1. Mg3Au2Zn2 (space group #65), neutral Au-site vacancy, 28-atom supercell: rev-vdW-DF2 electronic DOS in a window of about ±0.4 eV centered on the Fermi energy 0.277 states/eV per atom
2. Mn7CdO12 (space group Im-3), neutral O vacancy, 40-atom cell: r2SCAN+rVV10 electronic DOS in a window of about ±0.4 eV centered on the Fermi energy 0.182 states/eV per atom, net spin magnetic moment per cell 54.01 μB, maximum site-projected spin moment 3.794 μB